First-principles data

Calculations on the (100) face of Al1 As2 In2 Sb1 (Imm2, No. 44) (t<sub>film</sub> = 8.7 Å) with r2SCAN meta-GGA yield a surface energy of 0.55 J/m2.
With PBE+D3(BJ), we obtain for ordered GaTe<sub>0.25</sub>Se<sub>0.75</sub> (P3m1, No. 156) an elastic constant C13 of 10.69 GPa, an elastic constant C33 of 38.39 GPa and an elastic constant C44 of 9.62 GPa.